Calculated properties

According to r²SCAN, an O atom (bonded to 1 Ga and 2 Zn; 3.21 Å from the defect) at interstitial H (charge +1; as a hydroxyl; nearest metals Zn at 2.4 Å, Zn at 2.5 Å, Zn at 2.5 Å, Zn at 2.6 Å and Ga at 2.8 Å) in amorphous In-Ga-Zn-O (In:Ga:Zn = 1:3:6) (remark: such values missed their lab check; a learned potential made the glass) has a NQCC C_Q for ¹⁷O of 5.07 MHz and a quadrupolar asymmetry of 0.42.
According to DFT-LDA, a parallel bilayer of boron phosphide on MoS2 sliding from AbA Bc to AbA Ca stacking (site letters run upward, cations lowercase and anions uppercase, layers constrained to equal in-plane lattice constants) (remark: not checked against measurements) has a lattice constant of 3.152 Å.
At the rev-vdW-DF2 level, an ordered monolayer of the thiol C12H23F3S (R-SH → RS* + ½ H2, R = 12,12,12-trifluorododecyl) on clean W(110) single-crystal surface (4.04 molecules/nm², 2 per cell) (remark: not checked against measurements) shows an average reaction energy per adsorbate (uncoated surface and gas as reference, negative = favourable) of -3.38 eV, a reaction energy per unit area relative to the uncoated surface and gas-phase molecules (negative = favorable) of -13.7 eV/nm² and a φ (uncoated substrate) of 5.07 eV.
At the r²SCAN+rVV10 level, an isolated slab with 8 metal-atom layers built from bulk P21/c HfO2 in the (110) orientation (substitutional NH on O sites, 3 per side per 38 Å² cell) (remark: not checked against measurements) shows an average bond length d_avg between surface NH and its 3 coordinating cations of 2.21 Å, a ⟨q_Bader⟩ of μ_3-NH at the surface of -1.21 e, an average bond length d_avg between surface NH2 and its 2 coordinating cations of 2.28 Å, a ⟨q_Bader⟩ of μ_2-NH2 at the surface of -0.65 e, an avg. bond length of surface O (CN = 3) of 2.13 Å and an average net atomic charge (Bader) of surface oxygen with 3 cation neighbors of -1.32 e.
At the r²SCAN+rVV10//rev-vdW-DF2 level, the elementary step CH3C(C)C* + * → CH3CC* + C* on Rh(111) (remark: not checked against measurements; the slab's lower magnetic state isn't used) shows an energy of reaction with all species adsorbed separately of -0.09 eV.
According to rev-vdW-DF2, Ni(CH3CH(CH3)NCHCHNC(CH3)CH3)(iPr-dad) adsorbed on Ni(111) (iPr-dad: 1,4-diisopropyl-1,4-diazabutadiene) has a q_ads (Bader) of -0.80 e, a ΔΦ (after minus before adsorption) at one adsorbate per 1.32 nm² of -2.03 eV and a largest harmonic frequency of the adsorbed species of 3057 cm⁻¹.
At the PW6B95-D3(BJ)//ωB97X-D3(BJ) level, the product complex of the gas-phase ligand exchange Ir(acac)(CO)2 + AlH3 → IrH(CO)2 + AlH2(acac) (singlet; acac: acetylacetonate) (remark: not checked against measurements) shows a H(298 K) − ΣH(free reactants, 298 K) of -141.0 kJ/mol.
At the PBE0-D4//rev-vdW-DF2 level, the sublimation 1/2 Al2(NEt2)2(tBu)2Cl2(s) → AlC8ClH19N(g) (molecular crystal, P-1, Z = 1 per primitive cell, hypothetical packing taken from the Ga analogue) (remark: the same calculation in rev-vdW-DF2 missed its lab check on differences between like compounds) shows an energy of sublimation in the static-lattice approximation of 184.8 kJ/mol and a subl. enthalpy (298 K) of 178.9 kJ/mol.
According to r²SCAN+rVV10, an unsupported slab model of β-Ga2O3(100) built from 3 cation layers of the C2/m crystal (pristine surface, indexed using lattice parameters 12.2, 3.0 and 5.8 Å) (remark: the same calculation in HSE06 missed its lab check; the k-mesh can miss a band edge) has a bulk-referenced ionization potential on the side with the higher vacuum level of 9.37 eV and a bulk-referenced ionization potential on the side with the lower vacuum level of 7.32 eV.
According to DFT-LDA, Pca2_1 ZrO2:(Gd,Sc) with 3.12% Gd and 3.12% Sc on the cation sublattice and 1.56% charge-compensating V_O on the O sublattice (stress-free, one Zr30GdScO63 SQS, monodomain, 1 = long axis, 3 = polarization direction with fluorite as the nonpolar reference) (remark: not checked against measurements) has a C11 of 383 GPa, a C22 of 382 GPa, a C33 of 372 GPa, a C23 of 134 GPa, a C13 of 130 GPa and a C12 of 163 GPa.
At the r²SCAN+rVV10 level, a substrate-free film of 3 cation layers cut parallel to (0001) from a wurtzite-type ZnO crystal (P63mc) ((2×2) surface cell of 36 Å², F⁻ added to the positive face and H⁺ to the negative face, 2 of each) (remark: not checked against measurements) shows a mean cation–F bond length for 3-coordinate F on the positively polarized surface of 2.14 Å, an average Bader charge of 3-fold coordinated F on the positive polar surface of -0.77 e, a mean cation–O bond length for 4-coordinate O on the positively polarized surface of 1.98 Å and an average Bader charge of 4-fold coordinated O on the positive polar surface of -1.25 e.
At the r²SCAN level, an In atom (bonded to 6 O; 3.93 Å from the defect) at an O vacancy (charge +2; the missing O was bonded to 3 In and 1 Zn; nearest metals In at 2.4 Å, In at 2.4 Å, In at 2.5 Å, Zn at 2.5 Å and Zn at 3.2 Å) in amorphous In-Ga-Zn oxide (In:Ga:Zn = 4:1:1) (remark: not checked against measurements; a learned potential made the glass; without the cell's charged background, about 0.2 eV higher per unit of positive charge; with the core hole its sign may differ) shows an initial-state chemical shift of the In 1s binding energy from its mean in the defect-free film of -0.06 eV and an In 1s binding energy shift in the initial-state approximation, relative to the same atom without the defect of 0.09 eV.